Ga1 N1, nearest-neighbor Mn_Ga–B_Ga pair, charge +2, spin 1, about Cs symmetry, nucleus: Ga with 4 N at 1.93 to 2.02 Å, 3.2 Å from the atom with the most spin, mean of 2 alike by HSE06 hybrid DFT -> e²qQ/h for ⁶⁹Ga 24.3 MHz, η 0.06, atomic spin population (Voronoi partitioning) 0.006 electrons, PAW-sphere s spin population of the atom 0.002 electrons, site-projected net spin of p character (PAW sphere) 0.004 electrons
beta-Ga2O3 (space group C2/m), In on Ga's site next to interstitial O, charge -1, spin 1/2, on the Ga site with 6 O at a mean 2.00 Å, about C1 symmetry, nucleus: Ga with 6 O at 1.92 to 2.13 Å, 2.68 Å from the atom with the most spin by DD-PBE0 on HSE06 geometries (remark: this charge is never the stable one) -> e²qQ/h for ⁶⁹Ga 18.7 MHz, atomic spin population (Voronoi partitioning) -0.004 electrons